Q: What does optB88-vdW//rev-vdW-DF2 give for I elimination from adsorbed cyclo[CH(SiI)CHCHCHCH] to adsorbed cyclo[CH(Si)CHCHCHCH] plus adsorbed I on the Si-terminated Mo5Si3(110) surface (remark: the same calculation in rev-vdW-DF2 missed its lab check; a bond is so stretched that an adsorbate may be little more than its pieces; the barrier may be far too high, as the path may not begin at the reactant's lowest pose)?
A: The activation barrier relative to the adsorbed reactant is 0.44 eV.

Task: estimate the HSE06 result for the zirconium-carbon pair (Zr(Si)–C(Si)) in alpha-quartz silica (P3221) (lowest-energy structure taken separately for each charge) (remark: the supercell may bias an open shell's anisotropy; not checked against measurements).
Answer: thermodynamic transition level ε(+1/0) relative to the valence band maximum at a hydrostatic volumetric strain of -1.5% 1.268 eV, thermodynamic transition level ε(+1/0) relative to the valence band maximum at a hydrostatic volumetric strain of +1.5% 1.410 eV, ε(+1/0) − E_VBM at -2% biaxial (001) strain 1.139 eV, ε(+1/0) − E_VBM for the lowest-energy orientation under [100] uniaxial stress at -1% strain 1.230 eV and ε(+1/0) − E_VBM for the lowest-energy orientation under [100] uniaxial stress at +1% strain 1.342 eV

Q: What does RPBE on rescaled rev-vdW-DF2 geometries give for the NiAl(100) slab with one Mo atom substituted at the Ni site 1.4 Å below its Al-terminated surface (remark: the same calculation in rev-vdW-DF2 missed its lab check on pure metals)?
A: The segregation energy relative to the equivalent site 4.3 Å below the surface (negative if this site is favored) is -0.73 eV.

Task: estimate the DD-r2SCAN result for Ta on Hf's site next to interstitial H in HfZrO4 (Pc) (net spin 1 μB at charge -1 and 0 μB at charge -2, in a metastable form at charge -1) (remark: a lower electronic state was found; the host also self-traps holes; such values missed their lab check).
Answer: emission linewidth at 0 K for hole capture by the -2 charge state 0.48 eV

Task: estimate the HSE06 result for a fluorine interstitial defect (F(i)) in bromellite (beryllium oxide) (at the energy minimum of the migration path) (remark: a rival form or path lies close; not checked against measurements).
Answer: P_min (q = +1, EF at VBM), lowest principal value of the elastic dipole tensor Pij (P > 0 for expansion) 11.0 eV, intermediate principal double-force moment of the defect (elastic dipole, positive = expansive), charge +1, Fermi level at the top of the valence band 14.6 eV and P_max(q = +1, EF = E_VBM), largest eigenvalue of the elastic dipole tensor (positive = expansion) 28.0 eV

Task: estimate the r2SCAN result for CdSe (cadmium selenide) (F-43m) (fully relaxed (111)[11-2] shear deformation) (remark: on a k-mesh that may miss the band edges).
Answer: calculated E_gap (shear strain = 38.5%) 0.62 eV, calculated E_gap (shear strain = 42%) 0.61 eV, calculated E_gap (shear strain = 45.5%) 0.60 eV, calculated E_gap (shear strain = 47.2%) 0.60 eV and calculated E_gap (shear strain = 49%) 0.62 eV

Task: estimate the r2SCAN result for the titanium-silicon pair (Ti(In)–Si(In)) in bixbyite indium oxide (Ia-3) (charge +2, C1 symmetry, local vibrational mode: the highest of 5 found about its light atoms, mainly a stretch of O-Si) (remark: its lab check passed, but had no case like this).
Answer: harmonic vibrational wavenumber 788 cm-1, harmonic vibrational frequency with silicon-30 substituted for the defect's silicon-28 atom 781 cm-1 and ω_harm (¹⁶O→¹⁸O, one O at 1.68 Å from defect Si) 763 cm-1

Q: What does rev-vdW-DF2//r2SCAN+rVV10 give for the reaction OH(surface) + HCl(g) → Cl(surface) + H2O(g) on hydroxylated monoclinic ZrO2(001), with 7.5 bridging OH per nm², after replacing 0.9 OH per nm² by Cl (1.07 nm² cell) (remark: not checked against measurements)?
A: The mean ΔE_rxn from zero up to this coverage is 0.00 eV.

Task: estimate the optB86b-vdW result for a 5-layer stack of InSe in AbbA CaaC BccB CaaC AbbA stacking (stacking order: bottom → top, anions: uppercase) (remark: not checked against measurements).
Answer: vacuum-aligned VBM (upper-side vacuum) -5.565 eV and CB edge position vs. top vacuum level -4.962 eV

Task: estimate the RPBE//rev-vdW-DF2 result for the elementary step Rh(CH2CHCH2)3* → Rh(CH2CHCH2)2* + CH2CHCH2* over Rh(211) in the presence of 7.9 preadsorbed NH species per nm² (in-plane cell area 1.78 nm²).
Answer: transition-state energy relative to the gas-phase reactant 1.21 eV

Task: estimate the optB86b-vdW on r2SCAN geometries result for an iridium-on-titanium substitution (Ir(Ti)) in TiSi (titanium monosilicide) (Pnma) (remark: not checked against measurements).
Answer: defect formation energy of dissolved Ir, chemical potentials fixed by bulk Ir and bulk Ti 1.80 eV

Q: What does HSE06 give for the niobium-barium pair (Nb(Hf)–Ba(Hf)) in monoclinic hafnium oxide (P21/c) (charge -2, spin 1/2, about C1 symmetry, nucleus: Hf with 7 O at 2.05 to 2.23 Å, 3.37 Å from the atom with the most spin) (remark: hardly checked against measurements for such a metal; the isotropic part lacks core polarization)?
A: The isotropic hyperfine coupling constant of ¹⁷⁷Hf is 15.8 MHz and the ¹⁷⁷Hf anisotropic hyperfine parameter b (A∥ = a + 2b) is 0.35 MHz.

Task: estimate the r2SCAN on HSE06 geometries result for the zinc-beryllium pair (Zn(Al)–Be(Al)) in AlN (aluminum nitride) (charge +1, spin 3/2, about Cs symmetry, nucleus: N with 1 Be at 1.77 Å, 2 Al at 1.92 Å and 1 Zn at 2.17 Å, 3.11 Å from the atom with the most spin) (remark: a lower, rearranged state exists; a state with opposed spins is lower; the ground state is unsure; in a test radical the isotropic part was over 25% off the all-electron value).
Answer: ¹⁴N isotropic hyperfine coupling constant 11.7 MHz and dipolar hyperfine coupling T of ¹⁴N (A∥ = A_iso + 2T) 8.90 MHz

Q: What does PBEsol give for the band of the bend of CH bonded to two C and two W (mixed with the bend of CH bonded to two C and W; C-C stretch of CH bonded to two C and W; the 2nd highest in wavenumber of 5 such; one mode per cell) at the reacting site after the step RuCp2 → Ru(C5H5)* + C5H5* on bare tungsten (110) substrate (in-plane cell area of 1.1 nm²) (remark: not checked against measurements; the product may have lower forms)?
A: The out-of-plane IR intensity per cell is 0.3 km/mol.

Task: estimate the r2SCAN+rVV10 result for tetragonal SrTiO3(001) (TiO2 termination), clean at the outset, carrying 2.5 adsorbed HF per nm² (surface area of 1.21 nm² per cell) (remark: a rebuilt layer, which a real surface needn't reach).
Answer: ΔV_vac relative to the unmodified surface, referenced to the bulk-like potential in the slab interior 0.61 eV

Q: What does DD-r2SCAN give for Hf on La's site next to Sr on La's site in hexagonal La2O3 (P-3m1) (in its lowest form at each charge) (remark: not checked against measurements)?
A: The trap level Et − Ev (-1/0) is 5.31 eV, the pressure coefficient of ε(0/-1) − EV is 18 meV/GPa and the pressure dependence of the (0/-1) level depth below EC, d(EC − ET)/dP is -15 meV/GPa.

Q: What does r2SCAN on HSE06 geometries give for the zinc-lithium pair (Zn(Ga)–Li(Ga)) in beta-gallium oxide (C2/m) (charge 0, spin 1/2, on the Ga site with 4 O at a mean 1.84 Å and the Ga site with 4 O at a mean 1.84 Å, about C1 symmetry, nucleus: Ga with 4 O at 1.82 to 1.87 Å, 1.87 Å from the atom with the most spin)?
A: The CQ(⁶⁹Ga) is -16.8 MHz and the Voronoi atomic spin population ρ is -0.005 electrons.

Task: estimate the transition-state theory with Eckart tunneling on PBE0-D3(BJ)//ωB97X-D3(BJ) result for the gas-phase reaction ZrCl2F2 + HF → ZrClF3 + HCl (remark: the same calculation in ωB97M-V missed its lab check on rates; overstated, as the saddle lies below the reactants).
Answer: log10 of the bimolecular rate constant in cm³/(molecule·s) at 100 °C (high-pressure limit) -12.2, log10 of the bimolecular rate constant in cm³/(molecule·s) at 200 °C (high-pressure limit) -12.4, log10 of the bimolecular rate constant in cm³/(molecule·s) at 300 °C (high-pressure limit) -12.5 and log10 of the bimolecular rate constant in cm³/(molecule·s) at 400 °C (high-pressure limit) -12.5

Q: What does r2SCAN-D4//ωB97X-D3(BJ) give for the gas-phase dissociative ionization e⁻ + Nb(O)HEt2 → NbHEt2 + O⁺ + 2 e⁻ (remark: not checked against measurements)?
A: The thermochemical threshold at 0 K is 21.48 eV.

Q: What does r2SCAN give for an In atom (bonded to 6 O; 3.11 Å from the defect) at interstitial H (charge -1; as a hydroxyl; nearest metals Ga at 2.4 Å, In at 2.7 Å, Ga at 2.8 Å, Ga at 3.0 Å and Ga at 3.0 Å) in amorphous oxide with a metal composition of In:Ga:Zn = 3:2:1 (remark: such values missed their lab check, which had only other elements; a learned potential made the glass; metals trap two of the electrons, and in HSE06 such forms are almost never as stable as charge +1)?
A: The ¹¹⁵In C_Q is 223 MHz and the asymmetry ηQ of the quadrupole coupling tensor is 0.19.

Task: estimate the HSE06 on r2SCAN geometries result for a recoiling As atom in ordered In0.5Ga0.5As (CuAu-ordered ZB, first shell 2 Ga and 2 In, 144 atoms per supercell, 0 K, recoil direction roughly 3° from [1-1-1], 66° off the closest bond, b = 2.3 Å from the As atom 3.7 Å downstream, single run, ER = 10.9 eV) (remark: not checked against measurements).
Answer: total formation energy of the relaxed residual defects 6.22 eV

Task: estimate the r2SCAN result for the magnesium-beryllium pair (Mg(Ga)–Be(Ga)) in GaN (gallium nitride) (total magnetic moment 1 μB for q = +1 and 0 μB for q = 0) (remark: one charge is never the lowest (negative U); the spin is unsure; one charge would lose its carrier to a band; from an extrapolated curve; such values missed their lab check).
Answer: relaxation energy in charge state +1, from the equilibrium geometry of charge state 0 1.06 eV and HR factor, q = +1, starting at the q = 0 geometry 21

Task: estimate the r2SCAN result for H interface diffusion at the Mo(110) ∥ TiN(111) CSL interface (N termination) (14:13 heterointerface supercell, azimuthal angle 0.8°, misfit strain of 0.2% and -2.7% accommodated in TiN) (remark: this method missed its lab check; an idealized interface).
Answer: excess energy of H on a substitutional site over the most favorable H configuration there 1.09 eV and energy difference between interstitial H and the most stable state of H there 0.00 eV

Q: What does HISS + transition-state theory with a kT/h prefactor give for an O vacancy near the interface of amorphous HfO2 on amorphous SiO2 (model 2) (1.8 Å into the amorphous HfO2 from interface 1, total charge 0, reaction: among the atoms of the O vacancy + H2, a step that breaks Hf-O, Hf-O, Hf-H, Hf-H, Hf-O and Hf-O and forms Hf-H, Hf-H, Hf-O and Hf-H) (remark: one path at one site in one model; a more direct path may be much lower; not checked against measurements)?
A: The log10 of the forward rate constant (s⁻¹) from the ZPE-corrected barrier at 125 °C is 6.2, the log10 of the forward rate constant (s⁻¹) from the ZPE-corrected barrier at 400 °C is 9.2, the log10 of the ZPE-corrected reverse rate constant in s⁻¹ at 125 °C is -4.3 and the log10 of the ZPE-corrected reverse rate constant in s⁻¹ at 400 °C is 3.0.

Q: What does rev-vdW-DF2 with spin-orbit coupling give for a parallel bilayer of Sb2Te3 in AbCaB CaBcA stacking (stacking order: bottom → top, anions: uppercase) (remark: not checked against measurements; rough, as the gap is nearly or fully closed)?
A: The valence band edge position EV relative to E_vac above the slab (at 0.05 of the path from Γ to M) is -4.871 eV, the layer-projected weight of the valence band maximum (VBM) on layer 1 from the bottom is 50 %, the layer-projected weight of the valence band maximum (VBM) on layer 2 from the bottom is 50 %, the Γ-point CB edge position vs. top vacuum level is -4.754 eV, the layer-projected weight of the conduction band minimum (CBM) on layer 1 from the bottom is 50 % and the layer-projected weight of the conduction band minimum (CBM) on layer 2 from the bottom is 50 %.

Q: What does RPBE on rescaled r2SCAN geometries give for a free-standing 1.14 nm thick (110) film of WSi2 (tungsten disilicide) (I4/mmm) (thickness: 5 atomic layers, top-side adsorbate: ordered H at 5.6 atoms/nm², temperature: 300 K, transport direction: [1-1-1]) (remark: not checked against measurements)?
A: The width-normalised Sharvin conductance GSh/W is 6.35 G₀/nm, the ballistic conductance per unit area is 0.429 ×10¹⁵ S/m², the ballistic conductance per unit area relative to bulk is 2.69, the CRTA conductivity divided by the bulk value at identical τ is 1.40 and the G_bal/G_bal,clean along the same crystal direction is 1.01.

Task: estimate the LAK on r2SCAN geometries result for silicon (space group Fd-3m) substitutionally doped with vanadium to 3.9×10²⁰ atoms/cm³ (0.781 atomic percent) (neutral dopants in a periodic supercell, undoped r2SCAN lattice parameters, without SOC) (remark: not checked against measurements; its carriers are neither clearly free nor bound; the valence band edge is ill-defined).
Answer: mean energy of the majority-spin V d level in the valence band relative to the VBM -0.39 eV, bottom of the majority-spin V d level in the valence band (above the valence band edge) -1.08 eV, vanadium d band top in the valence band, majority spin, above the valence band edge -0.18 eV, percentage filling of the majority-spin V-d level within the valence band 100 % and share on V of the majority-spin V d level in the valence band 60 %

Task: estimate the BEEF-vdW on rev-vdW-DF2 geometries result for an ordered monolayer of the carboxylic acid C13H26O2 (R-COOH → RCOO* + ½ H2, R = dodecyl) on adsorbate-free Cu(110) surface (remark: not checked against measurements; a thicker slab binds a little more weakly; a small difference, which magnifies errors).
Answer: ΔE_rxn per additional molecule for a coverage change from 3.72 to 4.46 nm⁻² (exothermic if negative) -1.5 eV and ΔE_rxn per additional molecule for a coverage change from 4.46 to 5.58 nm⁻² (exothermic if negative) -0.2 eV

Task: estimate the harmonic transition-state theory on r2SCAN+rVV10//rev-vdW-DF2 result for NH3* → NH2* + H* on Ru(10-15) precovered with 8.9 NH/nm² (in-plane cell area 1.35 nm²) (remark: the same calculation in rev-vdW-DF2 missed its lab check on clean surfaces' barriers).
Answer: log10 kf(200 °C) in s⁻¹ 1.7, log10 kf(300 °C) in s⁻¹ 3.9, log10 kf(400 °C) in s⁻¹ 5.4, lg(k_rev/s⁻¹) at 300 °C, site-normalised, unit coverages -0.4 and log10 of the unblocked reaction probability per gas-surface encounter at 300 °C (no blocking by the layer) -4.2

Task: estimate the r2SCAN+rVV10 result for Nb_2 cluster on the bare (0001) surface of θ-TaN with Ta as the outermost layer (putative global minimum, unreacted with the surface) (remark: this method missed its lab check; the program warned about an electronic state; the slab's magnetism may be an artefact).
Answer: energy released per atom when isolated adatoms aggregate into the cluster (positive if exothermic) 0.25 eV, detachment energy of one atom to an isolated adatom 0.51 eV, energy per atom relative to the bulk metal 0.37 eV and average binding energy per atom of the supported cluster, free-atom reference (positive = bound) 6.39 eV

Task: estimate the rev-vdW-DF2 on r2SCAN+rVV10 geometries result for the reaction La-O + HCl → La-Cl + H-O of one molecule with one La-O bond in non-crystalline La2Si2O7 (minimum over the sampled bonds of this type) (remark: the same calculation in r2SCAN+rVV10 missed its lab check on reaction energies; a learned potential made the glass; the search is unsure in glasses with a metal; the attacked bond doesn't fully break).
Answer: ΔrE relative to the infinitely separated molecule and glass, negative if exoergic -1.70 eV

Q: What does ωB97M-V/SMD//B3LYP-D4 give for aqueous oxidation of an edge SiHF-Si linkage in an H-terminated 10-atom Si cluster that represents the (100) surface, by H2O2 in the presence of HCl (3 extra waters included explicitly, relative to the preassociated etchant at 1 M, single-step oxidation path) (remark: this method missed its lab check)?
A: The overall free-energy barrier ΔG‡ (25 °C, largest climb from the reactants or any earlier minimum) is 85.2 kJ/mol and the lg(k/s⁻¹) per bond from Eyring theory at 25 °C and c(preassociated etchant) = 1 mol/L is -2.1.